First-principles data

[r²SCAN+U] Fe2MnO4 (R-3), (01-12) face: surface formation energy = 1.15 J m⁻²
[r2SCAN] AgH2F3 (C2/c), (10-1) surface: surface formation energy = 0.13 J m⁻²
[r²SCAN+rVV10] AsF5 (P6_3/mmc), (11-23) face: surface formation energy = 0.13 J m⁻²
[r2SCAN] ZnBe2P2 (P-4m2), (112) face: surface formation energy = 0.67 J m⁻²
[r²SCAN+rVV10] ZnHgS2 (Pna2_1), (010) face: surface formation energy = 0.47 J m⁻²
[r2SCAN] MnW2B2 (P4/mbm), (100) face: surface formation energy = 3.27 J m⁻²
[r2SCAN] HgCu2SiTe2S2 (C2), (100) face: surface formation energy = 0.26 J m⁻²
[r2SCAN] Ti2In2O7 (C2/m), (010) face: surface formation energy = 1.17 J m⁻²
[r2SCAN] Ir6Rh2Cu3PS16 (I-42m), (112) face: surface formation energy = 0.88 J m⁻²
[r²SCAN+rVV10] SnHgBaTe4 (I222), (100) face: surface formation energy = 0.34 J m⁻²
[r2SCAN] GeF4 (I-43m), (211) face: surface formation energy = 0.07 J m⁻²
[r2SCAN] VTiNd2O6 (P2_1/c), (11-3) face: surface formation energy = 1.41 J m⁻²